Calculated properties

| Crystal | Symmetry | Theory | Remark | Formation energy [eV/atom] |
|---|---|---|---|---|
| Cd2ZnSe2Te | I-4m2 | r2SCAN+SOC | - | -0.68 |
| Al4CO3S | Cmc2_1 | HSE | - | -2.05 |
| lutetium aluminum tantalum oxide (LuAlTa2O8) | Cmmm | HSE | - | -3.11 |
| HfTiWSi6 | P2 | AM05 | - | -0.61 |
| lithium tantalum oxide (Li5TaO5) | C2/m | r²SCAN | - | -2.53 |
| yttrium aluminum gallium carbide (Y6AlGaC2) | Fm-3m | MS-B86bl | - | -0.53 |
| platinum cadmium phosphide (Pt5CdP) | P4/mmm | LDA | doubtful: it includes the strain energy of another functional's geometry | -0.36 |
| MoPd2 intermetallic | Cmcm | SCAN | doubtful: it includes the strain energy of another functional's geometry | -0.10 |